DFT results

LDA predicts that a (11-20)-oriented surface of BaRhBiO6 (P312) (5.4 Å thin film) (remark: doubtful: it includes the strain energy of another functional's geometry) has a surface formation energy of 0.83 J m⁻².